Calculated properties

1. m-ZrO₂ (001) slab in vacuum (P21/c, 6 cation layers), 2×1 cell with bare faces: 1 Ce substituted for Zr, 54 Å² cell, dopant layer = 2nd cation layer from the surface: r2SCAN+rVV10 (remark: this method missed its lab check) segregation energy of Ce from the film's middle, negative if favorable -0.309 eV per Ce